First-principles data

Formula & Symmetry & System & Theory & Remark & Result \\
\hline
gas-phase oxidative addition CoCp(CO) + CH3CH2I → Co(C2H5)CpI(CO) & - & - & PBE0-D3(BJ)//ωB97X-D3(BJ) & the same calculation in ωB97M-V missed its lab check on activation energies; backside and radical paths weren't searched & H(TS) − H(separated reactants) at 298 K on the triplet (S = 1) surface 49.9 kJ mol⁻¹ \\
ZnO:Zr (P6₃mc) with [Zr] = 8.8×10²⁰ cm⁻³ (2.08% of Zn sites) & - & neutral dopants in a periodic supercell, undoped r2SCAN lattice parameters, without SOC & HSE06 on r²SCAN geometries & this method missed its lab check & optical band gap widening of the undoped host with the same number of electrons in the rigid-band model 1.632 eV; electron optical mass (pristine host, rigid-band model, same carrier concentration) 0.494 m_e; unscreened plasma frequency ħω_p (rigid-band model of the undoped host, same electron density) 2.22 eV \\
a free-standing (10-10) film of 6 cation layers cut from wurtzite (P63mc) GaN & - & at -2% biaxial strain, bare & r²SCAN+rVV10 & the same calculation in HSE06 missed its lab check; the k-mesh can miss a band edge & ionization energy (IE) from the bulk VBM to the mean vacuum level of the two faces 6.01 eV \\
reaction WOF₄(AsH₃)(g) + e⁻ → WOF₃(AsH₃)⁻(g) + F(g) & - & - & PBE0-D3(BJ)//ωB97X-D3(BJ) & not checked against measurements; a ground state's spin is unsure & thermochemical threshold at 0 K 3.72 eV \\
hydrogen-terminated silicon (100)-(2×1) with one hydrogen atom at each end of every dimer & - & gain peak (mostly the umbrella of CH3 bonded to Si) in the infrared difference spectrum (after less before, reacting groups only, field normal to the surface, 20 cm-1 line width) of the step Si-H* + SiMe3(NMe2) → Si-SiMe3* + HNMe2, slab model with a cell area of 1.2 nm² & r²SCAN+rVV10 & not checked against measurements; this method's intensities are noisy on Si and Ge, and weak ones by twofold or more; the product may have lower forms & integrated absorption intensity A gained per cell, as for one IR line of equal height 5.8 km/mol \\
Mo(cyclo[CCHCHCHCHCH]) adsorbed on Si-terminated tetragonal MoSi2(112) precovered with 9.7 Si per nm² & - & periodic surface cell of 1.24 square nanometres & RPBE//rev-vdW-DF2 & the same calculation in rev-vdW-DF2 missed its lab check on clean surfaces; the surface itself rearranges; the layer rearranges into a lower form than its reference; it binds differently on the clean surface & ΔΔE_ads vs. clean surface (positive = weaker binding) 0.63 eV \\
wurtzite Al0.75Sc0.25N with Gd on 8.33% of the cation sites & - & stress-free, one quasi-random Al32Sc12Gd4N48 cell, uniform polarization reversal through the layered hexagonal structure & r²SCAN & the same calculation in r2SCAN+rVV10 missed its lab check; real films switch at far lower fields & forward intrinsic coercive field (maximum-slope estimate from the switching path) 18.8 MV/cm; intrinsic Ec from the steepest slope of the path (backward) 17.8 MV/cm \\
rearranged form of bare β-Ga2O3(010), after replacing 10.2 O per nm² by S & - & in-plane supercell area: 1.37 nm2 & r²SCAN+rVV10 & a rebuilt layer, which a real surface needn't reach; from a provisional projection & average S–Ga ICOHP of added S bonded to 3 Ga -4.76 eV; mean ICOBI per S–Ga bond, added S with 3 Ga neighbours 0.70 \\
monoclinic ZrO2 & P21/c & Al on Zr's site, net spin 2 μB at charge +1 and 1 μB at charge 0 & HISS & the same atoms are lower as another defect; such values missed their lab check & vertical optical emission energy, conduction band to defect, charge +1 before capture 3.69 eV \\
Ga₂Mg & P6₃/mmc, #194 & r2SCAN lattice parameters and atomic positions & PBEsol & - & average carrier speed at the Fermi level 9.59 ×10⁵ m/s \\
reaction TaI₅* + AlH₂* → TaI₄* + AlH₂I* on the Al-terminated Al₃Ta(110) surface & - & - & harmonic transition-state theory on optB88-vdW//rev-vdW-DF2 & the same calculation in rev-vdW-DF2 missed its lab check on barriers; a lower minimum lies just before the saddle; further bonds break past the saddle & log10 of the forward rate constant in s⁻¹ at 200 °C, per site at unit coverages 12.1; log10 of the forward rate constant in s⁻¹ at 300 °C, per site at unit coverages 12.1; log10 of the forward rate constant in s⁻¹ at 400 °C, per site at unit coverages 12.2 \\
silanol-terminated alpha-cristobalite SiO₂ (101) surface, 4.9 OH nm⁻², all single silanols & - & etch step (*O)3Si(OH) + HF(g) + MeOH(g) → (*O)3SiF + CH3OH(g) + H2O(g) (HF replacing OH, with MeOH as the proton's relay), in-plane supercell area: 1.63 nm2 & r²SCAN+rVV10 & not checked against measurements & total binding energy of the two co-adsorbed molecules before reaction (negative if bound) -1.46 eV; energy of reaction between the separated reactants and the separated products -0.34 eV; energy change from the separated reactants to the products as adsorbed, desorption not included -1.47 eV; desorption energy of the two gaseous products together 1.13 eV \\